compound & case & method & remark & Ea,fwd [eV] \\
\hline
Si dangling bond bonded to two O atoms and one Si atom near the interface between SiO2 and Si(111) & 1.4 Å into the amorphous SiO2 from interface 1, total charge 0, reaction: Si• + HF → Si-F + H & r2SCAN+rVV10 & one path at one site in one model; the released atom ends up bonded, not free; not checked against measurements & 0.11 \\